Calculated properties

RbNiUS4 (P21/m) by HSE06 => calculated E_g 0.21 eV
Zr2Ni2GaSb (I-42d) by HSE06 => calculated E_g 0.70 eV
AgBiCoF6 (#163) by HSE06 => calculated E_g 4.07 eV
LaAuZn (#187) by r²SCAN => calculated E_g 0.00 eV
Ni3Pd (#25) by HSE06 => calculated E_g 0.00 eV
Hf2Zr3Ni2 (#12) by r²SCAN => calculated E_g 0.00 eV
TlAg2CaCl8 (#10) by HSE06 => calculated E_g 0.57 eV
NaAlVF6 (#163) by HSE06 => calculated E_g 4.31 eV
Sm2SiO4Te (Pbcm) by HSE06 (remark: 4f levels left out) => calculated E_g 2.80 eV
Fr2TlGaF6 (#225) by HSE06 => calculated E_g 6.19 eV
Sr2AgGa4Al3 (#115) by r²SCAN => calculated E_g 0.00 eV
Na2NiSi4O10 (P-1) by HSE06 => calculated E_g 4.83 eV